Simulation summary

| formula | method | remark | (-1/0) level relative to the valence band maximum [eV] | (-1/0) level's depth below the conduction band minimum [eV] | ε(0/-1) vs. vacuum [eV] |
|---|---|---|---|---|---|
| an adatom of Au on free-standing monolayer SnO | rev-vdW-DF2 | such values missed their lab check | 1.40 | 1.65 | -4.19 |